DFT results

compound & space group & functional & result \\
\hline
WMoTe2S2 & P-6m2 & r2SCAN+rVV10 & W root mean square displacement (1D RMSD) at 0 K 0.028 Å; Mo root mean square displacement (1D RMSD) at 0 K 0.033 Å; Te root mean square displacement (1D RMSD) at 0 K 0.033 Å; S root mean square displacement (1D RMSD) at 0 K 0.045 Å \\
Y6Zn23 & Fm-3m & r2SCAN & Y root mean square displacement (1D RMSD) at 0 K 0.040 Å; Zn root mean square displacement (1D RMSD) at 0 K 0.046 Å \\
Sm$_2$SCl$_4$ & C2/c & r2SCAN & Sm root mean square displacement (1D RMSD) at 0 K 0.037 Å; S root mean square displacement (1D RMSD) at 0 K 0.050 Å; Cl root mean square displacement (1D RMSD) at 0 K 0.059 Å \\
Mg$_5$CdO$_6$ & C2/m & r2SCAN & Mg root mean square displacement (1D RMSD) at 0 K 0.049 Å; Cd root mean square displacement (1D RMSD) at 0 K 0.033 Å; O root mean square displacement (1D RMSD) at 0 K 0.053 Å \\
Ba$_3$Si$_6$O$_{12}$N$_2$ & P$\bar{3}$ & r2SCAN & Ba root mean square displacement (1D RMSD) at 0 K 0.039 Å; Si root mean square displacement (1D RMSD) at 0 K 0.041 Å; O root mean square displacement (1D RMSD) at 0 K 0.058 Å; N root mean square displacement (1D RMSD) at 0 K 0.051 Å \\
CsI2Br & Pnma & r2SCAN+rVV10 & Cs root mean square displacement (1D RMSD) at 0 K 0.053 Å; I root mean square displacement (1D RMSD) at 0 K 0.051 Å; Br root mean square displacement (1D RMSD) at 0 K 0.058 Å \\
TaSb3S8 & R-3m & r2SCAN+rVV10 & Ta root mean square displacement (1D RMSD) at 0 K 0.037 Å; Sb root mean square displacement (1D RMSD) at 0 K 0.041 Å; S root mean square displacement (1D RMSD) at 0 K 0.055 Å \\
Sr$_3$In$_2$As$_4$ & C2/c & r2SCAN+rVV10 & Sr root mean square displacement (1D RMSD) at 0 K 0.048 Å; In root mean square displacement (1D RMSD) at 0 K 0.040 Å; As root mean square displacement (1D RMSD) at 0 K 0.045 Å \\
iridarsenite (IrAs2) & P21/c & r2SCAN & Ir root mean square displacement (1D RMSD) at 0 K 0.025 Å; As root mean square displacement (1D RMSD) at 0 K 0.034 Å \\
erbium(III) chloride (ErCl$_3$) & C2/m & r2SCAN+rVV10 & Er root mean square displacement (1D RMSD) at 0 K 0.042 Å; Cl root mean square displacement (1D RMSD) at 0 K 0.065 Å \\
MnCrF4 & P21/c & r2SCAN+U & Mn root mean square displacement (1D RMSD) at 0 K 0.046 Å; Cr root mean square displacement (1D RMSD) at 0 K 0.046 Å; F root mean square displacement (1D RMSD) at 0 K 0.068 Å \\
BaCu(TeO$_3$)$_2$ & C2/c & r2SCAN & Ba root mean square displacement (1D RMSD) at 0 K 0.042 Å; Cu root mean square displacement (1D RMSD) at 0 K 0.045 Å; Te root mean square displacement (1D RMSD) at 0 K 0.039 Å; O root mean square displacement (1D RMSD) at 0 K 0.067 Å \\
Ca$_2$ZrMoO$_6$ & P2$_1$/c & r2SCAN+U & Ca root mean square displacement (1D RMSD) at 0 K 0.049 Å; Zr root mean square displacement (1D RMSD) at 0 K 0.032 Å; Mo root mean square displacement (1D RMSD) at 0 K 0.030 Å; O root mean square displacement (1D RMSD) at 0 K 0.057 Å \\
YCo$_4$B$_4$ & P4$_2$/nmc & r2SCAN & Y root mean square displacement (1D RMSD) at 0 K 0.034 Å; Co root mean square displacement (1D RMSD) at 0 K 0.037 Å; B root mean square displacement (1D RMSD) at 0 K 0.059 Å \\
Ba$_2$SrBi$_2$ & P$\bar{3}$m1 & r2SCAN+rVV10 & Ba root mean square displacement (1D RMSD) at 0 K 0.044 Å; Sr root mean square displacement (1D RMSD) at 0 K 0.054 Å; Bi root mean square displacement (1D RMSD) at 0 K 0.039 Å \\
SrSc2S4 & Pnma & r2SCAN & Sr root mean square displacement (1D RMSD) at 0 K 0.043 Å; Sc root mean square displacement (1D RMSD) at 0 K 0.047 Å; S root mean square displacement (1D RMSD) at 0 K 0.051 Å \\
CuCoCrO$_4$ & P4$_1$22 & r2SCAN+U & Cu root mean square displacement (1D RMSD) at 0 K 0.046 Å; Co root mean square displacement (1D RMSD) at 0 K 0.033 Å; Cr root mean square displacement (1D RMSD) at 0 K 0.036 Å; O root mean square displacement (1D RMSD) at 0 K 0.049 Å \\
Fe2SiO4 & Pnma & r2SCAN+U & Fe root mean square displacement (1D RMSD) at 0 K 0.043 Å; Si root mean square displacement (1D RMSD) at 0 K 0.041 Å; O root mean square displacement (1D RMSD) at 0 K 0.056 Å \\
BaPr$_2$MnS$_5$ & I4/mcm & r2SCAN & Ba root mean square displacement (1D RMSD) at 0 K 0.043 Å; Pr root mean square displacement (1D RMSD) at 0 K 0.036 Å; Mn root mean square displacement (1D RMSD) at 0 K 0.046 Å; S root mean square displacement (1D RMSD) at 0 K 0.057 Å \\
CaNiGa$_2$ & Cmcm & r2SCAN & Ca root mean square displacement (1D RMSD) at 0 K 0.053 Å; Ni root mean square displacement (1D RMSD) at 0 K 0.044 Å; Ga root mean square displacement (1D RMSD) at 0 K 0.045 Å \\
Gd$_3$CuSiS$_7$ & P6$_3$ & r2SCAN & Gd root mean square displacement (1D RMSD) at 0 K 0.035 Å; Cu root mean square displacement (1D RMSD) at 0 K 0.048 Å; Si root mean square displacement (1D RMSD) at 0 K 0.047 Å; S root mean square displacement (1D RMSD) at 0 K 0.050 Å \\
strontium iron niobate (Sr$_2$FeNbO$_6$) & P2$_1$/c & r2SCAN+U & Sr root mean square displacement (1D RMSD) at 0 K 0.042 Å; Fe root mean square displacement (1D RMSD) at 0 K 0.038 Å; Nb root mean square displacement (1D RMSD) at 0 K 0.031 Å; O root mean square displacement (1D RMSD) at 0 K 0.060 Å \\
Rb2CoF6 & Fm-3m & r2SCAN+U & Rb root mean square displacement (1D RMSD) at 0 K 0.052 Å; Co root mean square displacement (1D RMSD) at 0 K 0.044 Å; F root mean square displacement (1D RMSD) at 0 K 0.070 Å \\
Be$_4$Te$_3$Se & P$\bar{4}$m2 & r2SCAN & Be root mean square displacement (1D RMSD) at 0 K 0.069 Å; Te root mean square displacement (1D RMSD) at 0 K 0.036 Å; Se root mean square displacement (1D RMSD) at 0 K 0.040 Å \\